Computed values

compound & symmetry & method & result \\
\hline
WMn2P12 & C2/c & r²SCAN & mean Bader charge on tungsten atoms 1.09 e; mean Bader charge on manganese atoms 0.53 e; mean Bader charge on phosphorus atoms -0.18 e \\
lanthanum magnesium gold germanide (La$_{2}$MgAu$_{3}$Ge$_{4}$) & P$\bar{4}$m2 & r²SCAN & mean Bader charge on lanthanum atoms 1.61 e; mean Bader charge on magnesium atoms 1.56 e; mean Bader charge on gold atoms -1.06 e; mean Bader charge on germanium atoms -0.40 e \\
tin fluoride (SnF$_{4}$) & I4$_{1}$/a & r²SCAN & mean Bader charge on tin atoms 2.86 e; mean Bader charge on fluorine atoms -0.71 e \\
lanthanum rhodium hydride (LaRhH$_{2}$) & P4/mmm & r²SCAN & mean Bader charge on lanthanum atoms 1.56 e; mean Bader charge on rhodium atoms -0.80 e; mean Bader charge on hydrogen atoms -0.38 e \\